Compound, Symmetry, System, Method, Result
cubic Mn-Fe compound Mn7Fe, "Fm-3m, No. 225", (110) facet, r2SCAN, surface energy 1.86 J/m²
tetragonal copper zinc aluminum sulfide (CuZn2AlS4), "I-4, No. 82", -, r2SCAN, volume 18.9 Å³ per atom
tetragonal AgCu2SbTe4, "I-4, No. 82", -, r2SCAN+rVV10, volume 29.1 Å³ per atom
orthorhombic Cs2CoSiO4, "Cmc2_1, No. 36", -, r2SCAN+U, net magnetic moment 0.00 μB per atom